Computed values

compound & space group & case & functional & result \\
\hline
tetragonal Li$_2$MgZnBi$_2$ & P$\bar{4}$m2, No. 115 & - & DFT (PBEsol) & minimum optical phonon frequency ω$_{min}$ at the Γ point (imaginary modes negative) 37.64 cm⁻¹ \\
cooperite (PtS) & - & at 6 GPa & r2SCAN meta-GGA & minimum optical phonon frequency ω$_{min}$ at the Γ point (imaginary modes negative) 110.2 cm⁻¹; isotropic average of the lattice thermal conductivity tensor at 300 K 68.67 W/m·K; in-plane (⊥ c) lattice thermal conductivity at 300 K 69.35 W/m·K; lattice thermal conductivity in the c direction at 300 K 67.32 W/m·K; direction-averaged lattice contribution to the thermal conductivity at 300 K with every element isotopically pure 71.75 W/m·K \\
orthorhombic CaCdSn$_2$O$_6$ & Imm2, No. 44 & on the lattice of CaMgSn2O6 & r2SCAN meta-GGA & minimum optical phonon frequency ω$_{min}$ at the Γ point (imaginary modes negative) 57.91 cm⁻¹; one-third of the trace of the high-frequency dielectric tensor 4.107; static refractive index n(0) averaged over directions 2.027 \\
RbAgPbF6 & P312 & on the lattice of CsAgPbF6 & r2SCAN meta-GGA & minimum optical phonon frequency ω$_{min}$ at the Γ point (imaginary modes negative) 39.45 cm⁻¹; one-third of the trace of the high-frequency dielectric tensor 2.054; static refractive index n(0) averaged over directions 1.433 \\
monoclinic PtTeF$_2$ & P2$_1$/m, No. 11 & - & rVV10 & minimum optical phonon frequency ω$_{min}$ at the Γ point (imaginary modes negative) 37.23 cm⁻¹ \\
rhombohedral B$_4$N$_2$PAs & R3m, No. 160 & +0.8% uniaxial strain along [11-20] & SevenNet-l3i5 (machine-learned potential) & minimum optical phonon frequency ω$_{min}$ at the Γ point (imaginary modes negative) 136.9 cm⁻¹ \\
tetragonal SrMg$_2$In$_2$ & I4/mmm, No. 139 & - & HISS & minimum optical phonon frequency ω$_{min}$ at the Γ point (imaginary modes negative) 52.62 cm⁻¹ \\
hexagonal BaTiAs$_2$ & P6$_3$/mmc, No. 194 & +1.2% biaxial strain in the (0001) plane & HISS & minimum optical phonon frequency ω$_{min}$ at the Γ point (imaginary modes negative) 66.99 cm⁻¹ \\
trigonal SrPbSO$_6$ & P312, No. 149 & on the lattice of CaPbSO6 & WC & minimum optical phonon frequency ω$_{min}$ at the Γ point (imaginary modes negative) -63.21 cm⁻¹ \\
orthorhombic BaY & Cmmm, No. 65 & - & DFT (PBEsol) & minimum optical phonon frequency ω$_{min}$ at the Γ point (imaginary modes negative) -41.09 cm⁻¹ \\
tetragonal Rb$_2$MgSiS$_4$ & I$\bar{4}$2m, No. 121 & - & BLYP & minimum optical phonon frequency ω$_{min}$ at the Γ point (imaginary modes negative) 23.81 cm⁻¹ \\
trigonal BAl$_3$P$_3$As & P3m1, No. 156 & - & SevenNet-l3i5 (machine-learned potential) & minimum optical phonon frequency ω$_{min}$ at the Γ point (imaginary modes negative) 67.37 cm⁻¹ \\
rhombohedral Sn$_2$TiSiO$_6$ & R3, No. 146 & - & r2SCAN+rVV10 & minimum optical phonon frequency ω$_{min}$ at the Γ point (imaginary modes negative) 117.4 cm⁻¹ \\
tetragonal TiPt$_2$ & I4/mmm, No. 139 & - & DFT (PBEsol) & minimum optical phonon frequency ω$_{min}$ at the Γ point (imaginary modes negative) 91.53 cm⁻¹ \\
cubic Tl$_3$SO$_4$F & P$\bar{4}$3m, No. 215 & on the lattice of Cs3SO4F & DFT (PBEsol) & minimum optical phonon frequency ω$_{min}$ at the Γ point (imaginary modes negative) -102.4 cm⁻¹ \\
In7N2P4As & R3m & -0.75% uniaxial strain along [11-20] & DFT (PBEsol) & minimum optical phonon frequency ω$_{min}$ at the Γ point (imaginary modes negative) 27.16 cm⁻¹ \\